Computed values

When Mg2ZrTiO6 (R3) (-2.4% biaxial strain in the (11-20) plane) is calculated with HSE06, the calculated smallest direct gap is 5.299 eV.